DFT results

formula  symmetry  expt.  method  remark  ΔHf [eV/atom]
VMo4Ir5  P4/mmm, no. 123  -  r²SCAN+SOC  doubtful: it includes the strain energy of another functional's geometry  -0.4
CeAu4Zn2  I4/mmm, no. 139  -  MS-PBEl  doubtful: the cell isn't fully relaxed  -0.5
In8As2PSb5  Cm, no. 8  -  N12  -  -0.1
K2Au4AsPSe8  P222, no. 16  -  SevenNet-l3i5 (machine-learned potential)  doubtful: it relaxed to a cell whose proportions differ from the given one's by over 8%  -0.3
IrCoPtAl  P4mm, no. 99  -  PBEsol  -  -0.4
In2PSb  P21/m  -  HSE06  doubtful: it includes the strain energy of another functional's geometry  0.1
orthorhombic germanium monosulfide  -  formation enthalpy -69 kJ/mol (orthorhombic)  PET-MAD-S 1.6 (machine-learned potential)  doubtful: it includes the strain energy of another functional's geometry  -0.3
In8Al  I4/mmm  -  PBEsol  -  0.0
Sr2InGa3S8  P222, no. 16  -  vdW-DF3-opt1  doubtful: it includes the strain energy of another functional's geometry  -1.2
BaAgZn2  R3m  -  PBEsol  -  -0.2
AgTeSe4  P2/c, no. 13  -  r²SCAN  doubtful: it includes the strain energy of another functional's geometry  0.1
Fe5Ni6Ge  Immm  -  HSE06  doubtful: it includes the strain energy of another functional's geometry  -0.2
CaLaCo4As4  P4/mmm, no. 123  -  vdW-DF2  doubtful: it includes the strain energy of another functional's geometry  -0.4
Sc4Ru2ZnGa  R-3m, no. 166  -  HSE06  doubtful: it includes the strain energy of another functional's geometry  -0.6
In4Al3GaN2As6  Cm, no. 8  -  r²SCAN  -  -0.4
Au4Ag  I4/m, no. 87  -  r²SCAN-L  doubtful: it includes the strain energy of another functional's geometry  0.0
Ti4Zn2AlGa5  Cm, no. 8  -  PET-OMAD-S (machine-learned potential)  -  -0.5
LuY2Co9  R-3m, no. 166  -  PBEsol  -  -0.2
Cd8O2Se5S  P1, no. 1  -  SevenNet-l3i5+D3(BJ) (machine-learned potential)  -  -0.7
LaCu2Zn4  I4/mmm  -  r²SCAN+D3(BJ)+SOC  -  -0.2
GaAlNP  Pmc21, no. 26  -  OFR2  doubtful: it includes the strain energy of another functional's geometry  -0.7
Ba2SrMg2As4  C2/m, no. 12  -  r²SCAN  -  -1.2
K4Pd2H6BrCl  Imm2, no. 44  -  r²SCAN  -  -0.7
Pb2ZrSnO6  R3  -  PBEsol  -  -2.1
NdSBr  P21/c, no. 14  -  r²SCAN  doubtful: it includes the strain energy of another functional's geometry  -2.4
La2Pt6Zn  P-3m1, no. 164  -  LDA  doubtful: it includes the strain energy of another functional's geometry  -0.8
BaRu2BP  I4mm, no. 107  -  r²SCAN  -  -0.7
Ta4W5  I4/mmm, no. 139  -  PBEsol  -  -0.1
MgY2S3  I4/mmm, no. 139  -  HSE06  doubtful: it includes the strain energy of another functional's geometry  -2.0
Sr2CdTeO6  C2/m  -  r²SCAN  -  -2.2
Zr3Pt2NiGe3  Imm2, no. 44  -  HSE06  -  -1.1
Mg12Zn2AlGa  P4/mmm, no. 123  -  PBEsol  -  0.0